Computed values

Within r²SCAN, the V_{N} defect in β-silicon nitride (P6₃/m) (charge +3, on the N site with 3 Si at 1.73 Å, atom: N with 3 Si at 1.66 to 1.77 Å, 2.8 Å from the defect) is found to have a QTAIM atomic charge of N in the ground state of -2.29 e and a shift in the QTAIM atomic charge of N from its value in the defect-free crystal of 0.02 e.